We ran r2SCAN+rVV10//rev-vdW-DF2 on the reaction CHCCCHCHO* → CHCCCHCO* + H* on Ir(100) (remark: the same calculation in rev-vdW-DF2 missed its lab check) and found that its activation energy from the adsorbed reactant is 0.70 eV.

When the C-C pair (C off-centre on a vacant Ni site) in orthorhombic nickel silicide (NiSi) in Pnma (MnP structure type, 96-site cell, pair separation 2.78 Å (site separation 2.65 Å), no common host neighbour, one C with 3 Si and 1 Ni neighbours, the other C with 4 Si neighbours) is calculated with PBEsol on rescaled r2SCAN geometries (remark: not checked against measurements; may include binding to the vacancy beside C; the interaction reaches far, so further shells and periodic images may matter), the binding energy of the complex (positive if association is favoured) is 0.688 eV.